Calculated properties

| Crystal | Space group | Case | Method | Remark | Result |
|---|---|---|---|---|---|
| stibnite diantimony trisulfide | - | F_i | r²SCAN+rVV10 | the guest may have taken a host atom's site | QTAIM charge of the F atom with the defect in the +5 charge state -0.76 e; QTAIM charge of the F atom with the defect in the +3 charge state -0.78 e |
| ordered Ga0.875Al0.125As | F-43m | F_i, ordered alloy | DFT (r2SCAN) | - | QTAIM charge of the F atom with the defect in the +1 charge state -0.86 e; QTAIM charge of the F atom with the defect in the -1 charge state -0.93 e |